Simulation summary

| crystal | space group | system | method | remark | near-Fermi-level density of states (DOS, window half-width ≈ 0.4 eV) [states/eV per atom] |
|---|---|---|---|---|---|
| Pd13Te3 (palladium telluride) | Fd-3m, cubic | Br incorporated on the Te sublattice (site 2 of 2), 1 of 6 replaced | PBEsol | - | 0.632 |
| Ge3Bi2Te6 | Cm, monoclinic | Se incorporated on the Te sublattice (site 4 of 6), 1 of 18 replaced | r2SCAN+rVV10 | - | 0.191 |
| Ca2Pd3Sb | P63/mmc | - | r2SCAN | - | 0.474 |
| ordered TaWS0.5Se3.5 | Pm, monoclinic | In incorporated on the W sublattice (next to 2 S and 4 Se), 1 of 8 replaced | HSE06 | - | 0.260 |
| intermetallic ScZrRuCo | F-43m, cubic | - | r2SCAN+rVV10 | - | 0.477 |
| Sr2Ni4SnSb3 | P-4m2 | - | r2SCAN | - | 0.566 |
| intermetallic TiMoNi2Al4 | Pmm2, orthorhombic | - | OFR2 | - | 0.654 |
| Y8GeP3Te4 | R-3m, rhombohedral | neutral Y vacancy (next to 1 Ge, 2 P and 3 Te), supercell size: 32 atoms | HSE06 | - | 0.224 |
| Y5CS5 | P-1, triclinic | neutral Y vacancy (site 3 of 3), supercell size: 33 atoms | PBEsol | - | 0.064 |
| intermetallic ScTiPd6 | P4/mmm, tetragonal | - | AM05 | doubtful | 0.592 |
| gamma-VH2 | - | W incorporated on the vanadium sublattice, 1 of 16 replaced | WC | - | 0.512 |
| ordered Sn0.125Ge0.875 | R3, rhombohedral | neutral Ge vacancy (site 3 of 3), supercell size: 32 atoms | r2SCAN | - | 0.230 |
| Ti5Sn3 | P63/mcm | Pb substituting for Ti (8-fold site), 1 in 20 | PBEsol | - | 0.959 |
| Ti3SiCN | P-3m1 | neutral B interstitial, 48-atom cell | r2SCAN | - | 0.355 |
| TiTaNbC3 (titanium tantalum niobium carbide) | P3m1, trigonal | neutral C vacancy (site 3 of 6), supercell size: 48 atoms | r2SCAN | - | 0.315 |
| intermetallic CaRuZn | C2/m, monoclinic | Mg incorporated on the Ca sublattice, 1 of 12 replaced | HSE06 | - | 0.427 |
| intermetallic Nb2PdAl3 | P63/mmc, hexagonal | - | HSE06 | - | 0.284 |
| Sc7Y7TeSe13 | R3, rhombohedral | - | TM | - | 0.561 |
| intermetallic SrMg5 | P6/mmm, hexagonal | Ba incorporated on the Sr sublattice, 1 of 12 replaced | PBEsol | - | 0.602 |
| intermetallic CuIn | I4/m, tetragonal | - | LDA | - | 0.365 |
| Ti3MoSi4 (titanium molybdenum silicide) | Cmc21, orthorhombic | - | vdW-DF-C09 | - | 0.590 |
| CoPtNi2Si5 | P3m1 | As substituting for Si (site 5 of 5), 1 in 20 | PBEsol | - | 0.390 |
| ordered TaSe1.5Te0.5 | P-6m2, hexagonal | - | SOGGA | - | 0.740 |
| AgGaSn2 | P4/mmm | - | LDA | - | 0.387 |